formula, system, functional, result
gaseous SbF5, name: antimony pentafluoride, ωB97M-V//ωB97X-D3(BJ), F(2p) character of the attached electron's orbital at the anion's equilibrium geometry 42 %; Sb(5s) character of the attached electron's orbital at the anion's equilibrium geometry 34 %; Sb(5p) character of the attached electron's orbital at the anion's equilibrium geometry 18 %; contribution from outside the free atoms' occupied shells to the extra electron's orbital in the optimised anion 4 %; rms radius of the added electron's orbital at the anion equilibrium geometry 1.8 Å
gaseous SeF6, name: selenium hexafluoride, ωB97M-V//ωB97X-D3(BJ), F(2p) character of the attached electron's orbital at the anion's equilibrium geometry 64 %; Se(4s) character of the attached electron's orbital at the anion's equilibrium geometry 33 %; rms radius of the added electron's orbital at the anion equilibrium geometry 1.8 Å